When the OH⁻-induced splitting of the Si–N bond of the water-solvated silicon nitride cluster Si(NH2)2F-NHSiH3 (1 further explicit water, etchant at 1 mol/L, associative path) is calculated with B3LYP-D4/C-PCM (remark: this method missed its lab check; with so few waters the separated reactants lie too high, so the etchant seems too reactive; ωB97M-V's Si-N barriers are far below those from measured etch rates), the Gibbs free energy rise ΔG (25 °C, between the two barrier-defining points of ωB97M-V) is 40.7 kJ/mol.

When the reaction O-SiH2I* + H2O + H2O → O-SiH2(OH)* + HI + H2O (co-reactant's ligand exchange; following O-H* + SiH2I2 → O-SiH2I* + HI; the grafted Si is bonded to one O of the surface) on low-cristobalite SiO2(101) with 4.9 single silanol groups per square nanometre (1.63 nm² cell) is calculated with ωB97M-V//r2SCAN+rVV10 with a CCSD(T) cluster correction (remark: not checked against measurements), the E_coads of both molecules before reaction, negative = bound is -1.19 eV, the reaction energy from separated reactants to separated products is -0.11 eV, the E(adsorbed products) − E(separated reactants), before desorption is -1.12 eV and the energy required to desorb both gaseous products is 1.01 eV.

We ran r2SCAN on HSE06 geometries on Zn on In's site in InGaZnO4 in P2/m (Ga and Zn ordered in rows, charge +1, spin 1, on the In site with 6 O at a mean 2.19 Å, about Cs symmetry) and found that its total spin-up minus spin-down population of the Ga atoms is -0.01 electrons, its total spin-up minus spin-down population of the In atoms is -0.02 electrons, its total spin-up minus spin-down population of the O atoms is 1.78 electrons and its total spin-up minus spin-down population of the Zn atoms is 0.25 electrons.

We ran DD-r2SCAN on interstitial Li in wurtzite ZnO in P63mc (in its lowest form at each charge) (remark: not checked against measurements) and found that its lowest principal elastic dipole moment at charge +1 and E_F = E_v (positive sign: defect expands the lattice) is 4.8 eV, its median eigenvalue of P_ij for q = +1 and E_F = E_v (positive = lattice expansion) is 6.1 eV and its maximum eigenvalue of the elastic dipole tensor P_ij for q = +1 and E_F = E_VBM (positive = expansive) is 6.1 eV.